Simulation summary

formula	space group	case	theory	theoretical bandgap [eV]
OSe2Sr3	P-3m1, #164	in the Sr3OS2 lattice	DD-r2SCANH	3.39